compound & system & theory & remark & equilibrium charge state at E_F = E_VBM of Si [e] & q at E_F = E_CBM of Si [e] \\
\hline
SiO2/Si(001) interface (model 3) & Si dangling bond (backed by three Si, a model of the Pb1 centre) near the interface, 1.1 Å into the Si from interface 1 & HSE06 & one site in one model; shallow levels aren't counted & 1 & -1 \\